{"compound": "HfVInN", "space_group": "P-3m1", "system": "on the lattice of HfTiInN", "method": "r²SCAN", "resistivity from phonons at 300 K (in the basal plane) [μΩ cm]": 50.98, "resistivity from phonons at 300 K (along c) [μΩ cm]": 187.7, "electron-phonon coupling constant λ": 0.628, "electrons' mean free path at 300 K [nm]": 3.931}
{"compound": "BaPdInGa", "space_group": "R3m", "method": "r²SCAN", "resistivity from phonons at 300 K (in the basal plane) [μΩ cm]": 50.27, "resistivity from phonons at 300 K (along c) [μΩ cm]": 144.4, "electron-phonon coupling constant λ": 1.214, "electrons' mean free path at 300 K [nm]": 3.253}
{"compound": "RhPdZnGa", "space_group": "P4mm", "method": "r²SCAN", "resistivity from phonons at 300 K (in the basal plane) [μΩ cm]": 8.348, "resistivity from phonons at 300 K (along c) [μΩ cm]": 10.46, "electron-phonon coupling constant λ": 0.239, "electrons' mean free path at 300 K [nm]": 20.08}
{"compound": "VNi6In", "space_group": "P4/mmm, tetragonal", "method": "GGA-PBEsol", "remark": "doubtful", "resistivity from phonons at 300 K (in the basal plane) [μΩ cm]": 15.58, "resistivity from phonons at 300 K (along c) [μΩ cm]": 15.08, "electron-phonon coupling constant λ": 0.049, "electrons' mean free path at 300 K [nm]": 34.47}